solid Al2(dmae)2Cl4, molecular solid, space group: P21/c, formula units per primitive cell: 2, packing: hypothetical, from the Ga analog; PBE0-D4//rev-vdW-DF2 (remark: the same calculation in rev-vdW-DF2 missed its lab check on differences between like compounds; melting and decomposition are ignored; this method overstates metal-organics' vapor pressures, on average over tenfold); log10 vapour pressure (Pa) at 25 °C -7.2; log10 vapour pressure (Pa) at 225 °C 2.0; log10 vapour pressure (Pa) at 275 °C 3.3; log10 vapour pressure (Pa) at 325 °C 4.3; sublimation temperature at 1 Torr vapor pressure 502 K
solid In(iPr-amd)3, molecular crystal, space group R3, 1 formula unit per primitive cell, an ordered model of a disordered crystal; PBE0-D4//rev-vdW-DF2 (remark: the same calculation in rev-vdW-DF2 missed its lab check on differences between like compounds; melting and decomposition are ignored; this method overstates metal-organics' vapor pressures, on average over tenfold); log10 vapour pressure (Pa) at 25 °C -0.7; log10 vapour pressure (Pa) at 125 °C 4.1; log10 vapour pressure (Pa) at 175 °C 5.7; log10 vapour pressure (Pa) at 225 °C 6.9; sublimation temperature at 1 Torr vapor pressure 349 K
solid Ru(C6H5O)(C5H5) (C6H5O has SMILES [O-]C=C1C=CC=C1), molecular crystal, space group P212121, 4 formula units per primitive cell, hypothetical packing copied from the Fe analogue; rev-vdW-DF2 (remark: this method missed its lab check on differences between like compounds; melting and decomposition are ignored; this method overstates metal-organics' vapor pressures, on average over tenfold; this functional's sublimation energies depend on the pseudopotentials); log10 vapour pressure (Pa) at 25 °C -0.9; log10 vapour pressure (Pa) at 50 °C 0.4; log10 vapour pressure (Pa) at 100 °C 2.5; log10 vapour pressure (Pa) at 150 °C 4.0; sublimation temperature at 1 Torr vapor pressure 364 K
solid Zn(C8H16NS2)2 (C8H16NS2 has SMILES CCCN(C(=S)[S-])C(C)CC), molecular crystal, P21/c, Z = 4 (primitive cell), ordered model of the disordered structure; r²SCAN-D4//rev-vdW-DF2 (remark: the same calculation in rev-vdW-DF2 missed its lab check on differences between like compounds; melting and decomposition are ignored; this method overstates metal-organics' vapor pressures, on average over tenfold); log10 vapour pressure (Pa) at 25 °C -6.2; log10 vapour pressure (Pa) at 175 °C 2.7; log10 vapour pressure (Pa) at 225 °C 4.5; log10 vapour pressure (Pa) at 275 °C 5.9; sublimation temperature at 1 Torr vapor pressure 434 K